{"compound": "the transition state of the gas-phase ligand exchange ZrF4 + SiCl4 → ZrClF3 + SiCl3F", "system": "singlet path", "method": "ωB97X-D3(BJ)", "Zr-F distance (breaking bond) [Å]": 2.25, "Zr-F Mayer bond order (breaking bond)": 0.28, "Si-Cl distance (breaking bond) [Å]": 2.30, "Si-Cl Mayer bond order (breaking bond)": 0.73, "Zr-Cl distance (forming bond) [Å]": 2.60, "Zr-Cl Mayer bond order (forming bond)": 0.50}